{"formula": "FeSi4As4", "sg": "#1", "xc": "HSE12", "computed band gap [eV]": 1.90}
{"formula": "TiWB2", "sg": "#38", "case": "(110) face, 5.5 Å slab", "xc": "HSE", "computed band gap [eV]": 0.00}
{"formula": "Sr6Sb3O2", "case": "(101) film, about 15 Å thick (on the ordered crystal's own axes), with S for the outermost O", "xc": "HSEsol", "computed band gap [eV]": 0.00}
{"formula": "YMnGe", "case": "(001)-cut slab, ~14 Å thick, indexed on the ordered crystal's axes, outermost Y replaced by Mg", "xc": "HISS", "computed band gap [eV]": 0.00}
{"formula": "Ti4MnRh3", "sg": "#123", "case": "(110) face, 8.4 Å slab", "xc": "HSE", "computed band gap [eV]": 0.00}
{"formula": "BaHAt", "sg": "#129", "case": "(100) face, 9.4 Å slab", "xc": "HSEsol", "computed band gap [eV]": 3.68}
{"formula": "VMoP2", "sg": "#164", "case": "(10-10) face, 10.9 Å slab", "xc": "HSE", "computed band gap [eV]": 0.00}
{"formula": "ordered Hg0.5Zn0.5Se0.25Te0.75", "sg": "#156", "case": "(11-20) face, 6.6 Å slab", "xc": "HSE", "computed band gap [eV]": 2.14}
{"formula": "CrPd4Au4", "sg": "#139", "case": "(110) face, 11.9 Å slab", "xc": "HSE", "remark": "not the ground state", "computed band gap [eV]": 0.00}
{"formula": "Sc2As", "sg": "#129", "xc": "HISS+SOC", "computed band gap [eV]": 0.00}
{"formula": "MnPtSe4", "sg": "#10", "xc": "r²SCAN", "computed band gap [eV]": 0.00}
{"formula": "IrIn2", "sg": "#140", "case": "(101) face, 6.4 Å slab", "xc": "HSE", "computed band gap [eV]": 0.00}
{"formula": "Ru2PtGa3", "sg": "Cmmm", "xc": "r²SCAN", "computed band gap [eV]": 0.00}
{"formula": "Ti2Ta", "sg": "#191", "case": "(10-11) face, 4.5 Å slab", "xc": "HSE", "computed band gap [eV]": 0.00}
{"formula": "BaSr2Ag6", "sg": "#191", "case": "(10-10) face, 7.1 Å slab", "xc": "r²SCAN", "computed band gap [eV]": 0.00}
{"formula": "ordered ZrSe0.75S0.25", "sg": "#107", "xc": "HSEsol", "computed band gap [eV]": 0.00}